Calculated properties

According to r2SCAN+rVV10, the reaction Hf(NMe2)4 → C8H23HfN4* + H* (by C-H scission; Hf(NMe2)4 = tetrakis(dimethylamido)hafnium) at a full inhibitor layer of N,N-dimethylaniline (bound by PhNMe2 → C8H10N* + ½ H2; 1.9 per nm²) on clean Ru(0001) surface (1.57 nm² cell) (remark: the inhibitors move aside, over an unknown barrier) has a Bader charge of the reacting Ru atom at the transition state of 0.05 e, a Bader charge of the reacting C atom at the transition state of 0.35 e and a Bader charge of the reacting H atom at the transition state of -0.15 e.